Simulation summary

PBEsol predicts that the monoclinic Cs₂BeO₂ (010) surface in C2/m (5.9 Å slab) has an ionisation energy of 3.0 eV.

r²SCAN+D3(BJ)-ATM gives neutral antisite Te on the Pt sublattice in a sheet of PtTeCl₂ (32-atom host supercell) an ionisation energy of 7.0 eV.

r²SCAN predicts that the orthorhombic ordered Cd₀.₅Hg₀.₅Te (001) surface in Pnma (6.0 Å slab) has an ionisation energy of 4.8 eV.

rMS-RPBEl gives the orthorhombic BaCaSi (010) surface in Pnma (12.5 Å slab) an ionisation energy of 2.6 eV.

HSE06 gives the tetragonal TiMnO₄ (100) surface in I4̄m2 (3.7 Å slab) an ionisation energy of 8.0 eV.

HSE06 predicts that the tetragonal SrScIn (100) surface in P4/nmm (12.3 Å slab) has an ionisation energy of 3.4 eV.

r²SCAN gives Te substituting for Se in a sheet of Mg2SeI2 (1 in 9) an ionisation energy of 6.5 eV.

optB88-vdW predicts that the monoclinic BaAgI₃ (001) surface in C2/m (5.1 Å slab) has an ionisation energy of 6.1 eV.

PBEsol predicts that the monoclinic SrGaTaO₅ (110) surface in C2/c (10.4 Å slab) has an ionisation energy of 5.9 eV.

LDA gives O substituting for F (site 2 of 6) in a sheet of ZnBi2F12 (8.33% O) (remark: doubtful) an ionisation energy of 9.6 eV.

PBEsol gives the (11-20) surface of Ga2Al3As2Sb3 in R3m (4.2 Å film) an ionisation energy of 5.2 eV.

r²SCAN+SOC predicts that the (010) surface of Cu2HgGeS3Te in Cm (11.9 Å film) has an ionisation energy of 5.5 eV.

HSE06 predicts that the monoclinic ScInGa₂N₄ (010) surface in C2/m (7.8 Å slab) has an ionisation energy of 4.8 eV.

PBEsol predicts that the (100) surface of Ag2CdGeS4 in I-42m (13.9 Å film) has an ionisation energy of 6.2 eV.

HISS+SOC gives the orthorhombic AuSnInSe₃ (110) surface in Cmcm (11.5 Å slab) an ionisation energy of 5.9 eV.

LDA predicts that the (101) surface of Mn2GeSe4 in I-42m (15.2 Å film) (remark: not the ground state) has an ionisation energy of 5.4 eV.